Simulation summary

When Sc4Po3Te [Pm-3m] is calculated with DFT (r2SCAN), the density is 7.093 g/cm³, the mean distance to the nearest neighbour is 3.013 Å, the lattice constant a is 6.025 Å and the mean distance from the Sc site to its 6 nearest neighbours is 3.013 Å. When Mo3NbSc2 [R-3m] is calculated with hybrid DFT (HSE06), the energy of formation is 0.08 eV per atom. When wurtzite CdSe [P63mc] ([0001], [11-20] shear strain component = +6.75%) is calculated with DD-r2SCANH, the computed smallest direct gap is 1.796 eV. As measured, unstrained CdSe (α, P63mc) has a band gap of 1.74 eV (298 K). We ran HSE06+D3(BJ) on C8H6N2O2Te4 [P-1] and found that its energy of formation is 0.06 eV per atom.